Simulation summary

N on O's site near the interface of amorphous Al2O3 on amorphous In3GaZn2O8, 6.9 Å into the amorphous In3GaZn2O8 from interface 1, at a site bonded to 1 Ga + 1 In + 2 Zn by TASK (remark: one site in one model; includes a wider rearrangement of the stack; not converged with the cell's size; the same calculation in HSE06 missed its lab check) → effective U for charge state +2 -0.30 eV, effective U for charge state +1 -0.10 eV, effective U for charge state 0 -0.56 eV
galena (PbS) (Fm-3m), interstitial C by HSE06 hybrid DFT (remark: a lower state may be missing; spin-orbit coupling matters here, and is left out; this method missed its lab check) → trap level E_t − E_v (0/3+) 0.33 eV, trap depth E_c − E_t (0/3+) 0.48 eV
the reaction Ru(C2H5)Cp(CO)2* → Ru(CH3CH)Cp(CO)2* + H* on Ru(10-11) by rev-vdW-DF2 (remark: this method puts whole depositions too far uphill; an adsorbate's ring lies on the surface, and has nearly left its metal) → reaction energy with each species adsorbed separately -1.10 eV
the reaction Al(CH3CH(CH2)CH3)3* → Al(CH3CH(CH2)CH3)2* + CH3CH(CH2)CH3* on Al-terminated RuAl(100) precovered with 2.5 (Cp) per nm², 1.61 nm² cell by harmonic transition-state theory on RPBE//rev-vdW-DF2 (remark: may be too fast, as any rise to the separated fragments isn't counted) → base-10 logarithm of the reaction probability per incident gas molecule at 300 °C, if not blocked by the layer -29.8
amorphous indium-zinc oxide (2:1 In:Zn), O atom (bonded to 3 In; 3.62 Å from the defect) at an O vacancy (charge +2; the missing O was bonded to 2 In and 1 Zn; nearest metals Zn at 1.5 Å, In at 2.1 Å, Zn at 2.7 Å, In at 2.9 Å and Zn at 3.1 Å) by LAK on r2SCAN geometries (remark: such values missed their lab check; a learned potential made the glass) → oxygen-17 quadrupolar coupling C_Q 5.09 MHz
H-terminated 4H-SiC(0001) (one H per surface Si atom), etch step (*C)3SiH + Cl(g) → (*C)3Si• + HCl(g) (Cl• taking H), periodic slab with a lateral area of 0.98 nm² by r2SCAN+rVV10 (remark: on the hexagonally stacked one of this polytype's two terraces; without the halogen atom's spin-orbit coupling) → ZPE correction to the reaction energy (separated reactants → separated products) -0.06 eV
sinoite (disilicon dinitride oxide), Ni incorporated on the Si sublattice (Ni(Si)), charge 0, spin 2, about C1 symmetry, nucleus: Si with 1 O at 1.61 Å and 3 N at 1.71 to 1.75 Å, 3.09 Å from the atom with the most spin by PBEsol on HSE06 geometries → N↑ − N↓ in the atom's Voronoi cell 0.012 electrons
isolated slab of 7 cation layers cleaved from bulk α-Al2O3 (corundum, R-3c) along the (0001) plane, p(2×2), bare surfaces, 1 Ga_Al per 78 Å² cell in the first subsurface cation layer, hkl on a = 4.8, b = 4.8, c = 13.0 Å by one-shot HSE06 on r2SCAN+rVV10 orbitals and geometries (remark: not checked against measurements; the k-mesh can miss a band edge) → ionization energy (IE) on the side nearer the dopant atoms 7.46 eV, ionization potential on the side away from the dopants 7.48 eV, depth of the conduction band minimum below the vacuum level of the face near the dopants 1.23 eV, χ (surface far from the dopants) 1.25 eV, computed energy band gap (counting any surface states) 6.22 eV
gaseous AsHPh, name: hydrido(phenyl)arsenic by binary-encounter-Bethe (BEB) theory on G0W0 levels//ωB97X-D3(BJ) (remark: not checked against measurements) → total cross section for ionization by electron impact at 8 eV 0.0228 Å², total cross section for ionization by electron impact at 10 eV 0.462 Å², total cross section for ionization by electron impact at 12 eV 1.69 Å², total cross section for ionization by electron impact at 15 eV 4.08 Å², total cross section for ionization by electron impact at 20 eV 8.18 Å², total cross section for ionization by electron impact at 30 eV 13.9 Å²
encounter complex of VCl4 and (CH3)2NNH2 in the gas-phase protolysis yielding V(CH3N(CH3)NH)Cl3 and HCl, spin multiplicity 2 by ωB97M-V//ωB97X-D3(BJ) (remark: not checked against measurements) → H(298 K) − ΣH(free reactants, 298 K) -76.9 kJ/mol
beta-Si3N4 (P63/m), Hg on Si's site, charge -1, spin 1/2, about Cs symmetry, nucleus: Si with 4 N at 1.68 to 1.74 Å, 1.68 Å from the atom with the most spin by r2SCAN on HSE06 geometries (remark: the isotropic part lacks core polarization) → ²⁹Si isotropic hf coupling (A_xx + A_yy + A_zz)/3 18.0 MHz, anisotropic ²⁹Si hyperfine constant b (A∥ = a + 2b) -1.33 MHz
hafnon (hafnium silicate), pair made of B incorporated on the Si sublattice and a H interstitial (B(Si)–H(i)), charge +1, spin 1/2, about C1 symmetry, nucleus: Si with 4 O at 1.62 to 1.63 Å, 3.2 Å from the atom with the most spin by PBEsol on HSE06 geometries → N↑ − N↓ in the atom's Voronoi cell -0.001 electrons
In-Ga-Zn oxide (amorphous, 1:4:1 metal atomic ratio), Ga atom (bonded to 4 O; 2.89 Å from the defect) at an O vacancy holding two H (charge 0; as two H on metals; the missing O was bonded to 1 In, 1 Ga and 1 Zn; nearest metals Ga at 1.7 Å, Zn at 2.1 Å, In at 2.3 Å, Ga at 3.3 Å and Ga at 3.7 Å) by r2SCAN meta-GGA (remark: such values missed their lab check; a learned potential made the glass) → gallium-71 quadrupolar coupling C_Q 17.1 MHz, EFG asymmetry parameter η 0.16
the reaction TiF4* → TiF3* + F* on Si/Ti-terminated Ti5Si3(0001) by harmonic transition-state theory on rev-vdW-DF2 (remark: this method missed its lab check on barriers; the program warned about an electronic state; the saddle has no imaginary mode on a rigid slab) → log10 of the rate constant of the forward reaction in s⁻¹ at 200 °C 12.3, log10 of the rate constant of the forward reaction in s⁻¹ at 300 °C 12.3, log10 of the rate constant of the forward reaction in s⁻¹ at 400 °C 12.3, common logarithm of the rate constant of the back reaction in s⁻¹ per site, at 300 °C and unit coverages 1.6
gas-phase reaction AlMeCl2(NH2Me) → AlMeCl2 + MeNH2 by a collision-limit estimate on ωB97M(2)//PBE0-D3(BJ) (remark: not checked against measurements) → log10 of an upper bound on the high-pressure rate constant in s⁻¹ at 200 °C 2.2, log10 of an upper bound on the high-pressure rate constant in s⁻¹ at 300 °C 5.0, log10 of an upper bound on the high-pressure rate constant in s⁻¹ at 400 °C 7.0
wurtzite gallium nitride, pair made of Sc incorporated on the Ga sublattice and a N vacancy (Sc(Ga)–V(N)), charge +2, spin 1/2, about Cs symmetry, nucleus: Ga with 4 N at 1.92 to 2.00 Å, 6.04 Å from the atom with the most spin, mean of 2 alike by PBEsol on HSE06 geometries (remark: rough, as it's sensitive to the k-mesh; the isotropic part lacks core polarization) → ⁶⁹Ga isotropic hyperfine coupling 19.5 MHz, b(⁶⁹Ga) (axial hf term, A∥ = a + 2b) 1.56 MHz
wurtzite AlN (P63mc), Pt on Al's site, charge -2, spin 1/2, about C1 symmetry, nucleus: N with 3 Al at 1.80 to 1.84 Å and 1 Pt at 2.06 Å, 2.06 Å from the atom with the most spin by DD-PBE0 on HSE06 geometries → ¹⁴N Fermi contact hyperfine constant 0.03 MHz, ¹⁴N dipolar HFCC A_dip (A∥ = A_iso + 2A_dip) 4.41 MHz, ¹⁴N NQCC 1.70 MHz, N↑ − N↓ in the atom's Voronoi cell 0.068 electrons
hydroxylated monoclinic HfO2(-111) with 2.3 terminal and 2.3 bridging OH/nm², reaction O-Co(C5H5)* + H2O → O-Co(OH)* + CpH (co-reactant's ligand exchange; following O-H* + CoCp2 → O-Co(C5H5)* + CpH; the grafted Co is bonded to two O of the surface), 1.31 nm² slab cell by transition-state theory on RPBE//r2SCAN+rVV10 (remark: r2SCAN+rVV10 missed its lab check on barriers; a spin crossing wasn't calculated; the barrier may be largely the molecule's release from another site) → log₁₀ of the rate of crossing the barrier from the gas, per free site, in s⁻¹, at p = 1 Torr and T = 300 °C -1.9, log₁₀ of the rate of crossing the barrier from the gas, per free site, in s⁻¹, at p = 1 Torr and T = 400 °C -1.3, log₁₀ of the first-order rate constant for reaction from the adsorbed state, in s⁻¹, at 100 °C -0.9, log₁₀ of the first-order rate constant for reaction from the adsorbed state, in s⁻¹, at 200 °C 2.0, log₁₀ of the first-order rate constant for reaction from the adsorbed state, in s⁻¹, at 300 °C 3.9, log₁₀ of the first-order rate constant for reaction from the adsorbed state, in s⁻¹, at 400 °C 5.2
aqueous conversion of [Zr(C4H3O6)(OH)2(H2O)2]⁻ (distorted pentagonal bipyramidal, singlet, ligand bound by 1 alcohol O, 1 alcohol OH and 1 carboxyl O, protonated at coordinated alcohol O) to [Zr(C4H3O6)(OH)2(H2O)]⁻ (octahedral, singlet, ligand bound by 1 alcohol O and 2 carboxyl O, protonated at alcohol O), balanced by liquid water; ligand, in any protonation state: L-tartrate by LC-ωPBE-D3(BJ)/SMD//B3LYP-D4 with no outer waters (remark: not checked against measurements) → standard Gibbs free energy change at 25 °C -23.5 kJ/mol
bare NiAl(110), ordered monolayer of the phosphonic acid C18H39O3P (R-PO(OH)2 → RPO3* + H2, R = octadecyl), 3.46 molecules per nm², 2 per cell by rev-vdW-DF2 (remark: this kind of calculation missed its lab check; such changes were mostly too negative; the molecules pull a cation off the surface, and may etch it) → ΔWF upon coating -1.70 eV
bare Co(0001), surface Co atom (bonded to 9 Co, and to O of the adsorbate; 0.1 Å above the adsorbate-free surface's top heavy atom; one of 2 alike) beside the adsorbed product of the step OMe* → O* + CH3* (earlier: OMe is adsorbed alone), coverage 1.19 per nm² by PBEsol ΔSCF on r2SCAN+rVV10 geometries (remark: the product may have lower forms; about the mean of a spin-split line) → Co 2p3/2 binding energy shift relative to the substrate peak 0.04 eV
fluorinated monoclinic ZrO2(001), with 7.5 bridging F per nm², etch step HBr(g) → Br (on 1 Zr) + H (on 1 O) (HBr splitting its H-Br bond, starting over Zr and O), periodic slab with a lateral area of 1.07 nm² by r2SCAN+rVV10 (remark: not checked against measurements; no saddle was found) → activation energy relative to the start of the reaction path 0.00 eV
isolated Ni adatom on strained Au(111) (in-plane ε_xx = ε_yy = −1.5%) by RPBE (remark: not checked against measurements) → ΔE_hop, easy direction 0.098 eV
adsorbed SiH3SiHSiH3 on the Si-terminated (111) surface of C54-phase TiSi2 at a CH3 precoverage of 10.3 nm⁻², simulation cell of 1.36 nm² in the surface plane by optB88-vdW//rev-vdW-DF2 (remark: the same calculation in rev-vdW-DF2 missed its lab check on clean surfaces; the surface itself rearranges; the layer has a lower arrangement that the search missed; may include a further rebuilding of the surface) → formation energy relative to SiH4(g) and H2(g) 0.88 eV
HfO2 (Pca2₁) doped with Ce at 12.5% of the cation sublattice, (001) film under -2% biaxial strain, one quasirandom Hf28Ce4O64 supercell, lowest of the unconstrained polarization-reversal paths found, 32 f.u. reversed by DFT-LDA (remark: not checked against measurements) → transition-state energy for polarization switching, relative to the initial polar state 45.3 meV per formula unit
unpassivated Al(111) surface, reaction Et* + H* → C2H6 (ligand's removal by adsorbed hydrogen; following C2H6 → Et* + H*), 1.10 nm² slab cell by transition-state theory on rev-vdW-DF2//r2SCAN+rVV10 (remark: not checked against measurements) → log k (base 10, s⁻¹), 100 °C 1.5, log k (base 10, s⁻¹), 200 °C 4.0, log k (base 10, s⁻¹), 300 °C 5.6, log k (base 10, s⁻¹), 400 °C 6.8
adsorbate-free cubic-phase TaN(100) with structural distortion, surface N atom (bonded to 2 Ta, and to Si of the adsorbate; 1.2 Å above the adsorbate-free surface's top heavy atom) beside reacted SiCl2 (split into ClSi (on N and Ta) and Cl (on Ta)), coverage 0.65 × 10¹⁴ cm⁻² by PBEsol ΔSCF on r2SCAN+rVV10 geometries (remark: its lab check passed, but had no case like this; the thin slab distorts; the surface is metastable, as it has a lower form; includes a rearrangement of the slab; the slab is probably too thin, so it may be 0.4 eV off; other products may be lower) → binding energy of the N 1s photoemission line (zero at the Fermi level, calibrated using one measured line) 396.40 eV, N 1s binding energy shift relative to the substrate peak -2.23 eV
Zn(C10H12N2O8)(OH)³⁻ (aq), distorted octahedral, singlet, ligand bound by 2 amine N and 3 carboxyl O; ligand, in any protonation state: ethylenediaminetetraacetate by ωB97M-V/SMD//B3LYP-D4 with no outer waters → orbital energy of the HOMO -8.576 eV, energy of the lowest unoccupied molecular orbital (which may be diffuse) 0.825 eV, continuum solvation energy -1474.1 kJ/mol, dipole moment μ about the centre of mass 13.90 D
O vacancy near the interface of HfO2/SiO2 on Si(001), 1.7 Å into the amorphous SiO2 from interface 3, the second interface of SiO2 with HfO2, at a site bonded to 2 Si, Fermi level at the VBM of Si, against O2 molecules by HISS (remark: one site in one model; not converged with the cell's size; not checked against measurements) → E^f (q = +2) 5.83 eV
clean GaSb(110) surface, recoil ejection of Sb from the surface, topmost Sb, bonded to 3 Ga atoms of the slab, initial velocity along the outward normal, 1.58 nm² supercell, T = 0 K by r2SCAN+rVV10 on r2SCAN geometries (remark: not checked against measurements) → unrelaxed binding energy of Sb (cost of removal as a neutral atom, all atoms fixed) 5.35 eV
a parallel bilayer of CdI2-type ZnBr2 on SnS2 in AbC CaB stacking, sites lettered from the bottom, anions in capitals, strained to a common lattice by rev-vdW-DF2 (remark: not checked against measurements) → out-of-plane potential difference (top minus bottom, in vacuum) 30.9 mV
the reaction AlH3* + CuI* → AlH3I* + Cu* on Al/Cu-terminated η2-CuAl(001) (axes b < c < a) by optB88-vdW//rev-vdW-DF2 (remark: the same calculation in rev-vdW-DF2 missed its lab check) → E_TS − E_IS, with the reactants adsorbed separately as the initial state 0.75 eV